Calculated properties

BiSbAs2 (Pm), Si-on-As substitution (next to 2 Bi and 4 Sb), 1 in 16
functional: r²SCAN
substitution energy: 0.82 eV